Computed values

We ran r²SCAN+rVV10 on the TiO<sub>2</sub>(100) (rutile structure)–Cu(001) interface (remark: this method failed a lab check: a work of adhesion's change between two substrates) and found that its work of interfacial separation per unit area is 0.92 J/m2, its work of adhesion (capped at twice the metal surface energy) is 0.92 J/m2 and its equilibrium contact angle is 123 deg. When P6422 TaSi2(10-11) on C2/m Ni3Sn4(20-1) is calculated with r²SCAN+rVV10, the interface separation energy is 2.46 J/m2, the closest atomic contact across the interface is 2.17 angstrom and the work function difference (TaSi<sub>2</sub> minus Ni<sub>3</sub>Sn<sub>4</sub>) is 0.28 eV. When the InSe(0001) (R3m)/GdVO<sub>4</sub>(100) (I4<sub>1</sub>/amd) interface is calculated with r²SCAN+rVV10, the interface separation energy is 0.29 J/m2, the closest atomic contact across the interface is 3.05 angstrom and the dipole-induced potential shift at the interface is -0.11 eV. When I4/mmm Ca4Bi2O(001) on Pnna GeAsSe(001) is calculated with r²SCAN+rVV10, the interface separation energy is 0.45 J/m2, the closest atomic contact across the interface is 3.09 angstrom and the dipole-induced potential shift at the interface is -0.13 eV. When the Ti<sub>2</sub>AlC(0001) (P6<sub>3</sub>/mmc)/TlI(010) (Cmcm) interface is calculated with r²SCAN+rVV10 (remark: this method failed a lab check: work of separation), the interface separation energy is 1.70 J/m2. We ran r²SCAN+rVV10 on the ThNi<sub>2</sub>(10-11) (P6/mmm)/RuAs<sub>2</sub>(010) (Pnnm) interface (remark: this method failed a lab check: work of separation) and found that its interface separation energy is 2.38 J/m2. When the TmTl(111) (Pm-3m)/BaS(100) (Fm-3m) interface is calculated with r²SCAN+rVV10 (remark: this method failed a lab check: work of separation), the interface separation energy is 1.08 J/m2. We ran r²SCAN+rVV10 on the NbN(100) (Fm-3m)/Bi<sub>12</sub>GeO<sub>20</sub>(100) (I23) interface (remark: this method failed a lab check: work of separation) and found that its interface separation energy is 1.93 J/m2. We ran r²SCAN+rVV10 on R-3m KPrO2(0001) on Pmn21 Cu2MgSiSe4(110) and found that its interface separation energy is 0.19 J/m2, its closest atomic contact across the interface is 3.20 angstrom and its dipole-induced potential shift at the interface is -1.58 eV. We ran r²SCAN+rVV10 on I4/mcm CuAl2(211) on Cmcm InPO4(112) (remark: this method failed a lab check: work of separation) and found that its interface separation energy is 1.54 J/m2. When the PtSe<sub>2</sub>(0001) (P-3m1)/YPtSb(110) (F-43m) interface is calculated with r²SCAN+rVV10 (remark: this method failed a lab check: work of separation), the interface separation energy is 0.99 J/m2. We ran r²SCAN+rVV10 on the CdS(110) (F-43m)/Lu<sub>2</sub>O<sub>3</sub>(110) (Ia-3) interface and found that its interface separation energy is 0.78 J/m2, its closest atomic contact across the interface is 2.22 angstrom and its dipole-induced potential shift at the interface is 1.65 eV. We ran r²SCAN+rVV10 on the NiSi<sub>2</sub>(110) (Fm-3m)/PbSe(110) (Fm-3m) interface (remark: this method failed a lab check: work of separation) and found that its interface separation energy is 0.80 J/m2. When the MnO(100) (Fm-3m)/AgAlSe<sub>2</sub>(101) (I-42d) interface is calculated with r²SCAN+rVV10, the interface separation energy is 1.06 J/m2, the closest atomic contact across the interface is 1.78 angstrom and the dipole-induced potential shift at the interface is -2.01 eV. We ran r²SCAN+rVV10 on the MoSi-terminated Mo<sub>5</sub>Si<sub>3</sub>(110) (W5Si3 type)–W(110) interface and found that its work of interfacial separation per unit area is 5.00 J/m2, its work of adhesion (capped at twice the metal surface energy) is 5.00 J/m2, its equilibrium contact angle is 74 deg and its equilibrium interfacial distance d<sub>0</sub> is 2.07 angstrom. When the Zr<sub>3</sub>Al<sub>3</sub>C<sub>5</sub>(0001) (P6<sub>3</sub>/mmc)/SnS(100) (Pnma) interface is calculated with r²SCAN+rVV10 (remark: this method failed a lab check: work of separation), the interface separation energy is 1.21 J/m2. We ran r²SCAN+rVV10 on F-43m GaN(110) on P-3m1 SrMg2Bi2(10-11) and found that its interface separation energy is 1.37 J/m2, its closest atomic contact across the interface is 2.04 angstrom and its dipole-induced potential shift at the interface is 1.07 eV. We ran r²SCAN+rVV10 on the Cr(100) (Im-3m)/Sr<sub>4</sub>P<sub>2</sub>O(001) (I4/mmm) interface (remark: this method failed a lab check: work of separation) and found that its interface separation energy is 0.90 J/m2. We ran r²SCAN+rVV10 on the IrSi(011) (Pnma)/InSe(0001) (R3m) interface (remark: this method failed a lab check: work of separation) and found that its interface separation energy is 0.47 J/m2. When the Li(100) (Im-3m)/MgF<sub>2</sub>(100) (P4<sub>2</sub>/mnm) interface is calculated with r²SCAN+rVV10 (remark: this method failed a lab check: work of separation), the interface separation energy is 0.53 J/m2. When the MoTe<sub>2</sub>(001) (P2<sub>1</sub>/m)/Ca(110) (Fm-3m) interface is calculated with r²SCAN+rVV10, the interface separation energy is 1.21 J/m2, the closest atomic contact across the interface is 2.99 angstrom and the work function difference (MoTe<sub>2</sub> minus Ca) is 1.72 eV. We ran r²SCAN+rVV10 on the SiSe<sub>2</sub>(110) (Ibam)/AgAlS<sub>2</sub>(101) (I-42d) interface and found that its interface separation energy is 0.23 J/m2, its closest atomic contact across the interface is 2.73 angstrom and its dipole-induced potential shift at the interface is -0.77 eV. We ran r²SCAN+rVV10 on the Al(110) (Fm-3m)/MoO<sub>3</sub>(100) (Pnma) interface (remark: this method failed a lab check: work of separation) and found that its interface separation energy is 2.06 J/m2. When Pbam Ti9Se2(010) on Fm-3m Al(111) is calculated with r²SCAN+rVV10, the interface separation energy is 2.10 J/m2, the closest atomic contact across the interface is 2.69 angstrom and the work function difference (Ti<sub>9</sub>Se<sub>2</sub> minus Al) is -0.12 eV.